Simulation summary

NbN in P-6m2, vacancy-mediated migration of titanium, on Nb's site, paired with a vacancy of Nb | r2SCAN (remark: this method missed its lab check) | activation energy of diffusion at a fixed vacancy concentration 2.75 eV
TiN in Fm-3m, vacancy-mediated migration of rhodium, on N's site, paired with a vacancy of N | optB86b-vdW on r2SCAN geometries (remark: the same calculation in r2SCAN missed its lab check) | activation energy of diffusion at a fixed vacancy concentration 3.32 eV
ScAl in Pm-3m, vacancy-mediated migration of palladium, on Sc's site, paired with a vacancy of Sc | PBEsol on r2SCAN geometries (remark: the same calculation in r2SCAN missed its lab check; the whole cell distorts, so it may depend on the cell's size; may not be converged with the cell's size; an upper bound) | activation energy of diffusion at a fixed vacancy concentration 1.53 eV
CuAl2 in I4/mcm, vacancy-mediated migration of scandium, on Al's site, paired with a vacancy of Al | r2SCAN (remark: this method missed its lab check; an upper bound) | activation energy of diffusion at a fixed vacancy concentration 0.58 eV
W2C in P-31m, vacancy-mediated migration of chromium, on W's site, paired with a vacancy of W | r2SCAN (remark: this method missed its lab check) | activation energy of diffusion at a fixed vacancy concentration 2.61 eV
RhAl in Pm-3m, vacancy-mediated migration of tungsten, on Rh's site, paired with a vacancy of Rh | r2SCAN (remark: this method missed its lab check) | activation energy of diffusion at a fixed vacancy concentration 3.79 eV
HfN in Fm-3m, vacancy-mediated migration of germanium, on N's site, paired with a vacancy of N | RPBE on r2SCAN geometries (remark: the same calculation in r2SCAN missed its lab check) | activation energy of diffusion at a fixed vacancy concentration 3.23 eV
Ru2Al3 in I4/mmm, vacancy-mediated migration of nickel, on Al's site, paired with a vacancy of Al | RPBE on r2SCAN geometries (remark: the same calculation in r2SCAN missed its lab check; an upper bound) | activation energy of diffusion at a fixed vacancy concentration 0.73 eV
TiAlN2 in I4_1/amd, diffusion of the In_{N}-Va_{N} complex, an ordered alloy | optB86b-vdW on r2SCAN geometries (remark: the same calculation in r2SCAN missed its lab check; an upper bound) | activation energy of diffusion at a fixed vacancy concentration 1.95 eV
RuSi in Pm-3m, vacancy-mediated migration of calcium, on Si's site, paired with a vacancy of Si | optB86b-vdW on r2SCAN geometries (remark: the same calculation in r2SCAN missed its lab check; may not be converged with the cell's size) | activation energy of diffusion at a fixed vacancy concentration 2.47 eV
TiSi2 in Fddd, vacancy-mediated migration of beryllium, on Si's site, paired with a vacancy of Si, axes a < b < c | PBEsol on r2SCAN geometries (remark: the same calculation in r2SCAN missed its lab check) | activation energy of diffusion at a fixed vacancy concentration 0.68 eV
IrSi in Pnma, vacancy-mediated migration of nickel, on Si's site, paired with a vacancy of Si, axes b < a < c | RPBE on r2SCAN geometries (remark: the same calculation in r2SCAN missed its lab check; an upper bound) | activation energy of diffusion at a fixed vacancy concentration 0.25 eV